DFT-HSE06 run on Cu2HgSnTe4 (space group I-42m), Na substituting for Hg, 1 in 4 finished: calculated maximum bandgap in the neighbourhood of the Fermi energy = 0.445 eV, calculated E_LUMO − E_HOMO = 0.000 eV